Li6Sb4S9 (C2/m) was studied in PBEsol, where its E$_{form}$ equals -0.8 eV atom⁻¹.
Within PBE0, rubidium hexafluoroscandate (Rb$_3$ScF$_6$) (Fm$\bar{3}$m) is found to have an E$_{form}$ of -3.4 eV atom⁻¹.
Within PBE, Li$_5$ON (P6$_3$/mmc) is found to have an E$_{form}$ of -1.0 eV atom⁻¹.
Within r2SCAN, NpF5 (I4/m) is found to have an E$_{form}$ of -3.6 eV atom⁻¹.
Within r2SCAN+rVV10, CsNaH$_2$ (P6$_3$/mmc) is found to have an E$_{form}$ of -0.2 eV atom⁻¹.
CsKIBr (C2/m) was studied in PBE, where its E$_{form}$ equals -1.6 eV atom⁻¹.
InOsTcO$_6$ (P$\bar{4}$2$_1$m) was studied in r2SCAN, where its E$_{form}$ equals -1.5 eV atom⁻¹.
Within PBE, Li2 Se2 U1 (I4/mmm, no. 139) is found to have an E$_{form}$ of -1.0 eV atom⁻¹.